single Pd atom adsorbed at the B step edge (triangular microfacet) of Pt(111) by RPBE (remark: the same calculation in r2SCAN+rVV10 missed its lab check on metal adatoms; the program warned about an electronic state) -> adsorption energy of the adatom attached to the step from the lower terrace, free-atom reference (negative = bound) -2.995 eV
a single Mn adatom at an A step (with a square microfacet) of Ag(111) by DFT-PBEsol (remark: the same calculation in r2SCAN+rVV10 missed its lab check on metal adatoms; the adatom is metastable, as it's lower once it enters or rearranges the surface) -> adsorption energy of the adatom attached to the step from the lower terrace, free-atom reference (negative = bound) -3.039 eV
single Co atom adsorbed at the B step edge (triangular microfacet) of Mg(0001) by DFT-PBEsol (remark: the same calculation in r2SCAN+rVV10 missed its lab check on metal adatoms; the adatom is metastable, as it's lower once it enters or rearranges the surface) -> adsorption energy of the adatom attached to the step from the lower terrace, free-atom reference (negative = bound) -3.870 eV